Task: estimate the HSE result for Sr-Zr co-doped wurtzite AlN with 12.5% Sr and 12.5% Zr on the cation sites (zero stress, one Al36Sr6Zr6N48 special quasirandom structure (SQS)).
Answer: √(C33^D/ρ) 8.35 km s⁻¹